Calculated properties

Task: estimate the SevenNet-0 (machine-learned potential) result for Pb3Sn2S3Se2 (space group R3m) (at 0.5 GPa) (remark: without LO-TO splitting).
Answer: top zone-centre optical mode 217 cm⁻¹

Task: estimate the PET-MAD-S 1.6+D3(BJ) (machine-learned potential) result for BAl₂P₂As (space group P3m1, trigonal) (remark: without LO-TO splitting).
Answer: top zone-centre optical mode 664 cm⁻¹